Simulation summary

Q: What does DFT (PBEsol) give for a neutral missing Al atom (v_Al) (site 3 of 5) in GaAl5N6 (No. 38) (cell size N_atoms = 48) (remark: doubtful: the moment doesn't fit the electron count, so bands are partly filled on this k-mesh)?
A: The total spin magnetic moment of the cell is 2.338 Bohr magnetons and the maximum atom-resolved spin moment is 0.293 Bohr magnetons.

Task: estimate the r2SCAN meta-GGA result for Ga4PBiSb2 (No. 111).
Answer: density ρ 5.821 g/cm³, average nearest-neighbor distance 2.526 Å, a-axis lattice constant 6.025 Å, c 5.990 Å, Bi–neighbour distance averaged over the 4 closest atoms 2.691 Å and Sb–neighbour distance averaged over the 4 closest atoms 2.646 Å